First-principles data

Crystal, Space group, System, Theory, Remark, Result
In2GaSb3, P21, -, hybrid DFT (HSE06), -, calculated width of the largest electronic gap close to E_F 0.321 eV; calculated energy gap between occupied and unoccupied states 0.321 eV
InGa₂AlSe₄, P3m1, "point defect Ga(In)× (next to 1 Ga and 3 Se), 48-atom simulation cell, with respect to the elemental phases", rVV10, -, formation energy E_f -0.30 eV
Au₃InGaSb (001) surface, P2₁/m, thickness t = 8.1 Å, r²SCAN+D3(BJ), -, DOS within ~0.2 eV of E_F 0.325 states/eV per atom
ZrTaNb₉, Cm, -, MACE-MPA-0 (machine-learned potential), -, largest normal-mode wavenumber at the simulation cell's Brillouin-zone center 185.8 cm-1; mixing enthalpy with respect to C2/m Ta₂Nb₉ and C2/m Zr₂Nb₉ 5.928 meV per atom
Y5SnSe4, I4/m, "(100) surface, 4.6 Å film", HISS, doubtful: it includes the strain energy of another functional's geometry, surface energy σ 0.88 J m-2
Mn2Zn5Ga, Pbam, "neutral Zn vacancy (site 3 of 3), 32-atom cell", r²SCAN+rVV10, -, DOS within ~0.4 eV of E_F 0.406 states/eV per atom; degree of spin polarisation around E_F -36.32 %; total spin moment per cell 25.63 μ_B; maximum atom-resolved spin moment 3.618 μ_B
Ag4SnSe5, I4/m, "(001) surface, 8.2 Å film", HISS, -, DOS within ~0.2 eV of E_F 0.472 states/eV per atom
Cs₂SeCl₆ (110) surface, Fm-3m, thickness t = 14.5 Å, DFT (LDA), -, calculated band gap 2.76 eV